Simulation summary

1. Si (R-3m), P substituting for Si, under -2% of biaxial strain in the (111) plane, 3.12% P: GFN1-xTB (tight binding) computed gap between filled and empty levels 0.000 eV
2. TiNb2CN2 (Imm2), (010)-oriented surface, 4.3 Å thick film: DFT (PBE) work function 3.1 eV
3. SnSSe (P3m1): PET-OMAD-S+D3(BJ) (machine-learned potential) volume 22 Å³ per atom
4. RuMnO4 (Cmmm), (010)-oriented surface, 6.4 Å thick film: DFT (PBE) (remark: doubtful) density of states within about 0.2 eV of the Fermi level 0.455 states/eV per atom, spin polarisation near the Fermi level 37.89 %, largest spin moment on one atom 3.034 μB
5. Ga2Al2As3P (Pm): MACE-MPA-0 (machine-learned potential) formation energy -0.4 eV per atom
6. ordered GeS0.25Se0.75 (Pmc21), two-dimensional crystal, 2L: rev-vdW-DF2 mean distance to the nearest neighbour 2.511 Å, height between the outermost atoms 8.100 Å, mean spacing of the layers 5.461 Å
7. ordered Cd0.8Hg0.2S (Cm), substitutional N impurity at the S site (site 3 of 5), substituted fraction x = 1/15: DFT (PBE) (remark: doubtful) net spin moment of the cell 0.318 μB, largest spin moment on one atom 0.052 μB
8. TiSi2C3 (P3m1), substitutional Zr impurity at the Ti site (site 1 of 2), substituted fraction x = 1/8: DFT (PBE) computed widest gap near the Fermi level 1.020 eV, computed gap between filled and empty levels 1.020 eV